First-principles data

r2SCAN run on MoRh2 (space group P21/m) finished: lattice constant a = 2.744 Å, lattice constant b = 4.363 Å, lattice constant c = 7.236 Å, density = 11.79 g/cm³, mean distance to the nearest neighbour = 2.690 Å, mean distance from Mo to its 12 nearest neighbours = 2.716 Å
LDA run on cesium hydride CsH (space group P63/mmc, No. 194), (10-10) facet, thickness t = 14.9 Å finished: ionization energy = 2.02 eV
MACE-MPA-0 (machine-learned potential) run on K2SrBe2F8 (space group R-3m), B substituting for Be, 1 in 8 finished: substitution energy = 2.37 eV
DD-r2SCANH run on chalcopyrite AgAlSe2 (space group I-42d), Ti substituting for Al, 1 in 10 finished: computed gap between filled and empty levels = 2.371 eV, net spin moment of the cell = 1 μB, largest spin moment on one atom = 0.922 μB
r2SCAN+rVV10 run on FeSbSe (space group P21/c, No. 14), (100) facet, thickness t = 11.3 Å finished: ionization energy = 4.82 eV
PBEsol run on bismuth cobalt oxide BiCoO3 (space group Pnma, No. 62), neutral O monovacancy (V_O) (2-fold site), supercell of 40 atoms finished: density of states within about 0.4 eV of the Fermi level = 0.570 states/eV per atom, spin polarisation near the Fermi level = -18.58 %, largest spin moment on one atom = 1.994 μB
PBEsol+U+SOC run on cesium rubidium chromium selenide CsRb2Cr3Se6 (space group Cm, No. 8) finished: net moment = 0.75 μB/atom
HSE06 run on titanium manganese oxide TiMnO4 (space group I-4m2, No. 119), (100) facet, thickness t = 3.7 Å finished: electron affinity = 5.48 eV
r2SCAN run on Cu7GaAl4 (space group P-1) finished: energy of formation = -0.18 eV/atom
MACE-MPA-0 (machine-learned potential) run on Rh3Ni2CuAl6 (space group C2/m) finished: shear modulus (Hill average) = 72.76 GPa, Young's modulus (Hill average) = 192.4 GPa, Poisson's ratio (Hill average) = 0.322, longitudinal speed of sound in a polycrystal = 6.326 km/s, transverse speed of sound in a polycrystal = 3.242 km/s, elastic Debye temperature = 459.5 K
PBEsol run on intermetallic Ir6Cu6Al11Ga (space group P1, No. 1), closely spaced impurity pair finished: density of states within about 0.4 eV of the Fermi level = 0.097 states/eV per atom
PBEsol run on In6Ga6PN9As2 (space group P3m1, No. 156), pair in the far arrangement finished: interaction energy of the pair (negative for attraction) = 0.384 eV
PBEsol run on titanium indium sulfide Ti3InS6 (space group R-3, No. 148), neutral interstitial Ti (Ti_i), supercell of 40 atoms finished: density of states within about 0.4 eV of the Fermi level = 0.465 states/eV per atom
r2SCAN run on niobium telluride Nb5Te4 (space group I4/m, No. 87), I atom occupying a Te lattice site (I_Te), site fraction 1/12 (remark: doubtful: the cells may differ in a second way, such as a distortion that only some of them made, so their differences needn't come from the stated change) finished: lattice constant a = 10.23 Å, lattice constant c = 4.157 Å, mean distance from the doped site to its 6 nearest neighbours = 3.006 Å, change in volume per atom = 8.859 %
vdW-DF run on calcium tin fluoride CaSnF6 (space group Fm-3m, No. 225) finished: computed widest gap near the Fermi level = 5.574 eV, computed gap between filled and empty levels = 5.574 eV
r2SCAN run on ScSe5 (space group Cmcm), Te substituting for Se (3-fold site), 1 in 30 (remark: doubtful) finished: density of states within about 0.4 eV of the Fermi level = 0.316 states/eV per atom